Simulation summary

OS3Zr2 in Pmc2_1, No. 26; DFT-PBEsol (remark: doubtful: the cell and its end members may not have kept one structure); alloy formation enthalpy from the Pnma parent compounds ZrO2 and ZrS2: 31.27 meV atom⁻¹